DFT results

compound & system & theory & remark & result \\
\hline
H atom in an interstitial position near the boundary between orthorhombic HfO2(100) and amorphous SiO2 & 6.4 Å into the amorphous SiO2 from interface 1, bonded to 1 O at charge +1, bonded to 1 Si at charge -1, Fermi level at the VBM of orthorhombic HfO2, against H2 molecules & HSE06 & one site in one model; not checked against measurements & formation energy (charge +1) -2.44 eV \\
atomic O adsorbed on Al-terminated D023-ZrAl3(110) & - & r2SCAN+rVV10//rev-vdW-DF2 & the same calculation in rev-vdW-DF2 missed its lab check & formation energy (against H2O(g) and H2(g)) -1.91 eV \\
HCO on F/Ru(0001) at an F precoverage of 11.8 atoms/nm² & lateral cell area: 1.02 nm² & r2SCAN+rVV10//rev-vdW-DF2 & the same calculation in rev-vdW-DF2 missed its lab check on clean surfaces & formation energy (against CH4(g), H2O(g) and H2(g)) 2.13 eV \\
Al vacancy near the interface of SiO2 on the polar faces of Al0.25Ga0.75N & 3.1 Å into the Al0.25Ga0.75N from interface 1, the metal face, (0001), of Al0.25Ga0.75N against SiO2, at a site bonded to 4 N, Fermi level at the VBM of Al0.25Ga0.75N, against fcc Al & HSE06 & one site in one model; the defect moves or rebonds away from this site; not converged with the cell's size; a hybrid's energy for a metal is a doubtful reference; not checked against measurements & formation energy (charge +3) 6.40 eV \\
BH2* on Ir(211) at an acac precoverage of 1.6 nm⁻² & 1.82 nm² cell, acac: acetylacetonate & rev-vdW-DF2 & this method missed its lab check on clean surfaces; the layer rearranges into a lower form than its reference; an adsorbed state may be short-lived; the search may have missed a lower arrangement of the layer & formation energy (against BH3(g) and H2(g)) -2.36 eV \\
SiH2I adsorbed on Si-terminated CoSi2(111) precovered with 5.4 Co per nm² & 1.12 nm² cell & r2SCAN+rVV10//rev-vdW-DF2 & the same calculation in rev-vdW-DF2 missed its lab check on clean surfaces; may include the slab's own magnetism & formation energy (against SiH4(g), HI(g) and H2(g)) -3.71 eV; change in adsorption energy from the clean surface (positive if weaker) -1.76 eV \\
a Si vacancy near the interface of SiO2 on relaxed Si0.75Ge0.25(001) & 3.8 Å into the Si0.75Ge0.25 from interface 1, at a site bonded to 1 Ge + 3 Si, Fermi level at the VBM of Si0.75Ge0.25, against Si & HSE06 & one site in one model; includes a wider rearrangement of the stack; the defect moves or rebonds away from this site; not checked against measurements & formation energy (charge 0) 2.10 eV \\
near-interfacial As vacancy in the HfO2/GaAs(001) heterostructure (Ga-terminated substrate) & 7.6 Å into the GaAs from interface 1, the upper cation-terminated (001) face of GaAs against HfO2, at a site bonded to 4 Ga, Fermi level at the VBM of GaAs, against grey As & HISS & one site in one model; the defect moves or rebonds away from this site; not checked against measurements & formation energy (charge -3) 7.54 eV \\
Al(hfac)(CH3) adsorbed on Al/Cu-terminated θ-CuAl2(101) & hfac: hexafluoroacetylacetonate & r2SCAN+rVV10//rev-vdW-DF2 & the same calculation in rev-vdW-DF2 missed its lab check & formation energy (against Al(s), CH4(g), H2O(g), HF(g) and H2(g)) 7.33 eV \\
HCO adsorbed on the Mo(321) surface precovered with 3.6 × 10^14 N(CH3)2/cm² & lateral cell area: 1.11 nm² & optB88-vdW//rev-vdW-DF2 & the same calculation in rev-vdW-DF2 missed its lab check on clean surfaces & formation energy (against CH4(g), H2O(g) and H2(g)) 0.29 eV; change in adsorption energy from the clean surface (positive if weaker) 0.13 eV \\
Ge_Ga defect near the interface between amorphous Al2O3 and the amorphous InGa3Zn2O8 beneath it & 0.6 Å into the amorphous InGa3Zn2O8 from interface 1, at a site bonded to 4 O, Fermi level at the VBM of amorphous InGa3Zn2O8, against Ge and α-Ga & HSE06 & one site in one model; a hybrid's energy for a metal is a doubtful reference; not checked against measurements & formation energy (charge +1) -1.92 eV; formation energy (charge 0) 2.24 eV; formation energy (charge -1) 5.11 eV \\
Ni(CH2CHCH2)Cp adsorbed on Ni-terminated δ-Ni2Si(100) (axes b < a < c) precovered with 3.8 Cl per nm² & lateral cell area: 1.05 nm² & RPBE//rev-vdW-DF2 & the same calculation in rev-vdW-DF2 missed its lab check on clean surfaces & formation energy (against Ni(CH2CHCH2)Cp(g)) 0.26 eV; change in adsorption energy from the clean surface (positive if weaker) 1.56 eV \\
fluorine interstitial (F_i) in a-In-Ga-Zn-O with In:Ga:Zn = 3:1:1 & site where it relaxes to a fluoride ion in the -1 charge state, d(F–In) = 2.24, 2.34, 2.47 Å, EF = EC, μ_F = ½E(F2) & HSE06 (relaxed in HSE06) & a learned potential made the glass; not checked against measurements; one site in one model & formation energy (charge -1) -3.05 eV \\
oxygen interstitial near the heterointerface of an amorphous HfO2 film on amorphous In2O3 & on the a-In2O3 side, 6.9 Å from interface 1, bonds: 2 O at charge +2, 4 In at charge -2, Fermi level at the valence band maximum of a-In2O3, chemical potential from O2 molecules & HISS & one site in one model; not checked against measurements & formation energy (charge 0) 0.49 eV \\
Si-terminated HfSi(210) slab (bulk axes b < c < a) with adsorbed cyclic CH(SiI2)CHCHCHCH & - & optB88-vdW//rev-vdW-DF2 & the same calculation in rev-vdW-DF2 missed its lab check & formation energy (against HI(g), SiH4(g), CH4(g) and H2(g)) 1.43 eV \\
atomic N adsorbed on Al/Cu-terminated η2-CuAl(001) (axes b < c < a) & - & r2SCAN+rVV10//rev-vdW-DF2 & the same calculation in rev-vdW-DF2 missed its lab check & formation energy (against NH3(g) and H2(g)) 0.44 eV \\